Computed values

| formula | symmetry | system | theory | ¹¹B isotropic HFCC [MHz] | dipolar hyperfine coupling T of ¹¹B (A∥ = a_iso + 2T) [MHz] | ¹¹B quadrupolar coupling constant CQ [MHz] | Voronoi spin population of the atom [electrons] |
|---|---|---|---|---|---|---|---|
| boron nitride (BN) | F-43m, cubic | V_B–H_i, charge 0, spin 1, about C3v symmetry, nucleus: B with 4 N at 1.56 Å, 2.89 Å from the atom with the most spin, mean of 3 alike | DD-PBE0 on HSE06 geometries | -1.14 | 0.37 | -0.01 | -0.002 |